DFT results

Task: estimate the r²SCAN result for monoclinic Ca₂Ta₂O₇ (space group C2/m).
Answer: average Bader volume of Ca 12.2 Å3, average Bader volume of Ta 11.0 Å3 and average Bader volume of O 18.5 Å3